r2SCAN gives TaMoS3 in P6322 a magnetic moment of 0.00 μB per atom.

r2SCAN+U gives MoNa2O3 in P-1 a magnetic moment of 0.00 μB per atom.